Calculated properties

ordered Sn0.5Si2.5N4 [#6] (+2.25% shear strain between [010] and [001]) was studied in GFN1-xTB (tight binding), where its hole effective mass (harmonic mean over directions) equals 2.177 m0, its energy relative to the unstrained structure equals 1.090 meV atom⁻¹ and its shear component of the stress tensor equals 1.345 GPa.
A sheet of ordered HfS1.5Se0.5 was studied in DFT (PBEsol), where its hole effective mass (harmonic mean over directions) equals 0.205 m0.